Simulation summary

bare Ru(0001), reaction Ru(chd)(CO)3 → C9H7O3Ru* + H* (by C-H scission; Ru(chd)(CO)3 = tricarbonyl(1,3-cyclohexadiene)ruthenium) at a full inhibitor layer of acetylacetone (enol) (bound by Hacac → C5H7O2* + ½ H2; 2.5 per nm²), 1.57 nm² cell
functional: r2SCAN+rVV10
remark: the inhibitors move aside, over an unknown barrier
reacting C–H bond distance at the saddle point: 1.63 angstrom
reacting H–Ru bond distance at the saddle point: 2.32 angstrom
reacting C–Ru bond distance at the saddle point: 2.36 angstrom

clean (110) facet of W, reaction Mo(PhEt)2 → C16H19Mo* + H* (by C-H scission; Mo(PhEt)2 = bis(ethylbenzene)molybdenum) at a full inhibitor layer of pyridine (bound by pyridine → C5H4N* + ½ H2; 4.7 per nm²), 1.48 nm² cell
functional: r2SCAN+rVV10
remark: the inhibitors move aside, over an unknown barrier
reacting C–H bond distance at the saddle point: 1.56 angstrom
reacting H–W bond distance at the saddle point: 1.83 angstrom
reacting C–W bond distance at the saddle point: 2.43 angstrom

clean (111) facet of Cu, reaction HfCp(NMe2)3 → C11H22HfN3* + H* (by C-H scission; HfCp(NMe2)3 = (cyclopentadienyl)tris(dimethylamido)hafnium) at a full inhibitor layer of methanethiol (bound by MeSH → CH3S* + ½ H2; 6.1 per nm²), less one molecule per cell,, 1.48 nm² cell
functional: r2SCAN+rVV10
remark: an unconfirmed saddle; the inhibitors move aside, over an unknown barrier
reacting C–H bond distance at the saddle point: 1.83 angstrom
reacting H–Cu bond distance at the saddle point: 1.74 angstrom
reacting C–Cu bond distance at the saddle point: 3.05 angstrom

bare Mo(110), reaction Hf(NMe2)4 → C8H23HfN4* + H* (by C-H scission; Hf(NMe2)4 = tetrakis(dimethylamido)hafnium) at a full inhibitor layer of 3-hexyne (bound by hexyne → C6H9* + ½ H2; 3.3 per nm²), 1.54 nm² cell
functional: r2SCAN+rVV10
reacting C–H bond distance at the saddle point: 1.73 angstrom
reacting H–Mo bond distance at the saddle point: 1.86 angstrom
reacting C–Mo bond distance at the saddle point: 2.42 angstrom

bare TiN(100), reaction Mo(C6H6)2 → C12H11Mo* + H* (by C-H scission, on the surface's metal atoms) at a full inhibitor layer of bis(dimethylamino)dimethylsilane (bound by SiMe2(NMe2)2 → SiC4H12N* + C2H6N*; 1.1 per nm²), less one molecule per cell,, 1.78 nm² cell
functional: r2SCAN+rVV10
remark: its electronic state is in doubt
reacting C–H bond distance at the saddle point: 1.71 angstrom
reacting H–Ti bond distance at the saddle point: 1.75 angstrom
reacting C–Ti bond distance at the saddle point: 2.18 angstrom

clean (111) facet of Pt, reaction Hf(NMe2)4 → C8H23HfN4* + H* (by C-H scission; Hf(NMe2)4 = tetrakis(dimethylamido)hafnium) at a full inhibitor layer of aniline (bound by aniline → aniline*; 1.8 per nm²), 1.67 nm² cell
functional: r2SCAN+rVV10
reacting C–H bond distance at the saddle point: 1.64 angstrom
reacting H–Pt bond distance at the saddle point: 1.67 angstrom
reacting C–Pt bond distance at the saddle point: 3.66 angstrom

clean (0001) facet of Co, reaction Ru(tmm)(CO)3 → C7H5O3Ru* + H* (by C-H scission; Ru(tmm)(CO)3 = tricarbonyl(trimethylenemethane)ruthenium) at a full inhibitor layer of acetic acid (bound by AcOH → C2H3O2* + ½ H2; 6.8 per nm²), 1.47 nm² cell
functional: r2SCAN+rVV10
remark: an unconfirmed saddle; the inhibitors move aside, over an unknown barrier
reacting C–H bond distance at the saddle point: 1.78 angstrom
reacting H–Co bond distance at the saddle point: 1.57 angstrom
reacting C–Co bond distance at the saddle point: 1.97 angstrom